First-principles data

[DFT (PBEsol)] orthorhombic Cd₂Zn₃Se₄Te [Imm2, no. 44]: elastic Debye temperature = 219.9 K